{"compound": "cubic ordered Hf₀.₂₅Ti₀.₇₅C", "space_group": "Pm3̄m", "method": "r2SCAN", "remark": "doubtful: it includes the strain energy of another functional's geometry", "excess enthalpy over a mechanical mixture of Fm3̄m TiC and Fm3̄m HfC [meV/atom]": 51.02}